crystal & space group & system & theory & result & experiment \\
\hline
orthorhombic PtNiSi₂ & Pmc2₁ & (010)-oriented surface, 11.7 Å film & r2SCAN+SOC & density of states N(E) averaged over approximately EF ± 0.2 eV 0.480 states/eV per atom & - \\
cubic Tl₃Ag & Fm3̄m & - & MACE-MPA-0 (machine-learned potential) & E_form 0.1 eV atom⁻¹ & - \\
α-gallium(III) oxide & - & (0001)-oriented surface, 6.7 Å film & PBEsol & valence band maximum below the vacuum level 7.2 eV & - \\
hcp Ni & P63/mmc & (0001) surface, 4.0 Å film & PBEsol & surface energy γ 2.2 J/m² & Ni (Fm-3m): mean surface energy 1.82 J/m² \\